We ran r²SCAN+rVV10 on HgPbRh [P4/mbm] (no spin) and found that its formation energy per atom is -0.09 eV per atom.